DFT results

a MnFeSi₂(110) slab (No. 4) was studied in r²SCAN, where its surface energy σ equals 1.84 J m-2. Within r2SCAN+rVV10, a Sc₄SiS₂(130) slab (No. 63) is found to have a workfunction of 3.49 eV. Within DFT-LDA, TlNiS (No. 88) is found to have a volume per atom of 17.7 Å³ per atom. a CdAsP(010) slab (No. 33) was studied in r2SCAN+rVV10 (remark: from the mean of two faces 0.6 eV apart; about 1.1 eV less on a face of like energy), where its semilocal ionization energy equals 5.49 eV and its electron affinity at the semilocal level equals 3.98 eV.